Calculated properties

GaRh2Hf in I4/mmm; HISS; N(E) within ~0.2 eV of EF 0.183 states/eV per atom; ⟨vF⟩ 9.624 10⁵ m/s
AgCu2Pt in P-6m2; HSE; N(E) within ~0.2 eV of EF 0.258 states/eV per atom; ⟨vF⟩ 12.18 10⁵ m/s